RPBE//r2SCAN+rVV10 gives the reaction Hf(NMe2)4 → C8H23HfN4* + H* (by C-H scission; Hf(NMe2)4 = tetrakis(dimethylamido)hafnium) on bare Ru(10-10) surface (0.92 nm² supercell) (remark: not checked against measurements; its electronic state is in doubt; r2SCAN+rVV10's magnetism here may be an artefact) a reaction energy (from the separated reactants to the adsorbed products) of -1.03 eV.

transition-state theory on rev-vdW-DF2//r2SCAN+rVV10 predicts that the reaction RuO4 → RuO3* + O* at a full inhibitor layer of 1-hexyne (bound by BuCCH → C6H9* + ½ H2; 5.6 per nm²) on bare TiN(100) slab (surface cell area 1.78 nm², p = 10 Pa) (remark: not checked against measurements; a surface atom is drawn up, over an unknown barrier; from a constrained structure, not a true saddle; its electronic state is in doubt; the adsorbed precursor is ionized, so this holds only at about one per cell; the inhibitors move aside, over an unknown barrier; the top may be a constrained point on the way into the layer; the top of the way in, as none of the reaction's own was located; with estimated vibrations) has a log10 of the rate constant of the reaction from the adsorbed state in s⁻¹ (250 °C) of 8.3.

transition-state theory on HSE06-D3(BJ)//r2SCAN+rVV10 predicts that the reaction O-[C4H12NSi]* + HfI4 → O-HfI3* + [C4H12NSi]I at a full inhibitor layer of bis(dimethylamino)dimethylsilane (bound by SiMe2(NMe2)2 + H* → SiC4H12N* + C2H7N; 1.7 per nm²), less one molecule per cell, on amorphous HfO2 with 6.7 OH per nm² (1.19 nm² cell, gas at 10 Pa) (remark: not checked against measurements; one patch of a glass that a learned potential made; with estimated vibrations) has a log10 of the net rate per site in s⁻¹, ignoring competing reactions (350 °C) of -0.3.

transition-state theory on rev-vdW-DF2//r2SCAN+rVV10 gives MoO2Cl2 adsorbed on a full inhibitor layer of (dimethylamino)dimethyl(octyl)silane (bound by SiMe2(nOct)(NMe2) → SiC12H28N* + ½ H2; 2.6 per nm²) on bare Mo(110) surface (surface cell area 1.54 nm², p = 10 Pa) (remark: not checked against measurements; the adsorbed precursor is ionized, so this holds only at about one per cell; with estimated vibrations) a log10 of the equilibrium fractional coverage by the intact molecule, ignoring reactions (400 °C) of -4.9.

rev-vdW-DF2//r2SCAN+rVV10 predicts that HfI4 adsorbed on a full inhibitor layer of butanethiol (bound by BuSH → C4H9S* + ½ H2; 6.1 per nm²), less one molecule per cell, on bare W(110) surface (1.48 nm² supercell) (remark: not checked against measurements; the reference layer relaxed to a lower form) has a molecular adsorption energy (negative if bound) of -0.50 eV.

ωB97M-V//r2SCAN+rVV10 gives bis(2,4-dimethylpentadienyl)ruthenium adsorbed on amorphous Al2O3 with 7.2 OH per nm² (2.22 nm² cell) (remark: not checked against measurements; one patch of a glass that a learned potential made; the slab has a lower form) a molecular adsorption energy (negative if bound) of -1.24 eV.

rev-vdW-DF2//r2SCAN+rVV10 predicts that the reaction O-H* + MoCl5 → O-MoCl4* + HCl at a full inhibitor layer of (dimethylamino)dimethyl(3,3,3-trifluoropropyl)silane (bound by SiMe2(C2H4CF3)(NMe2) + H* → SiC5H10F3* + C2H7N; 2.1 per nm²) on a-SiO2 with an OH site density of 4.1 sites/nm² (1.45 nm² supercell) (remark: not checked against measurements; one patch of a glass that a learned potential made; the slab has a lower form) has a reaction energy (from the separated reactants to the adsorbed products) of 0.70 eV and a reaction energy (from the separated reactants to the separated products) of 0.47 eV.

transition-state theory on optB88-vdW//r2SCAN+rVV10 predicts that HfCl4 adsorbed on a full inhibitor layer of pinacolborane (bound by HBpin → BC6H12O2* + ½ H2; 2.7 per nm²) on bare Cu(111) surface (surface cell area 1.48 nm², p = 10 Pa) (remark: not checked against measurements; with estimated vibrations) has a log10 of the equilibrium fractional coverage by the intact molecule, ignoring reactions (250 °C) of -9.1.

transition-state theory on HSE06-D3(BJ)//r2SCAN+rVV10 predicts that H2 adsorbed on amorphous TiO2 with 4.1 OH per nm², functionalized through O-H* + Ru(cymene)(chd) → O-Ru(cymene)(chd·H)*, chd = cyclohexadiene (1.46 nm² supercell) (remark: not checked against measurements; one patch of a glass that a learned potential made) has a log10 of the rate constant of molecular desorption in s⁻¹ (150 °C) of 12.8, a log10 of the rate constant of molecular desorption in s⁻¹ (250 °C) of 12.9, a log10 of the rate constant of molecular desorption in s⁻¹ (350 °C) of 12.9 and a log10 of the rate constant of molecular desorption in s⁻¹ (450 °C) of 12.9.

transition-state theory on r2SCAN+rVV10 gives the reaction N-H* + Y(MeCp)3 → N-Y(MeCp)2* + MeCpH (Y(MeCp)3 = tris(methylcyclopentadienyl)yttrium) on a-Si3N4 with 4.3 NH2/nm² and 4.3 NH/nm² (surface cell area 1.16 nm², p = 10 Pa) (remark: this method missed its lab check on sticking probabilities; its edge-sharing tetrahedra may be unusually reactive; one patch of a glass that a learned potential made; the reference surface relaxed to a lower form; the slab has a lower form) a Arrhenius activation energy of the reaction from the adsorbed state (250 °C) of 1.08 eV, a log10 of the prefactor of the reaction from the adsorbed state in s⁻¹ (250 °C) of 13.1, a log10 of the rate constant of the reaction from the adsorbed state in s⁻¹ (250 °C) of 2.7, a log10 of the reverse rate constant in s⁻¹ (250 °C) of 8.0 and a log10 of the reaction probability per collision (250 °C) of -3.8.

r2SCAN+rVV10 predicts that the reaction Mo(CO)6 → Mo(CO)5* + CO* on bare CoSi2(111), ending in a Si-Co-Si trilayer (1.10 nm² cell) (remark: not checked against measurements; other bonds change too) has a reaction energy (from the separated reactants to the adsorbed products, with the surface annealed) of -1.89 eV.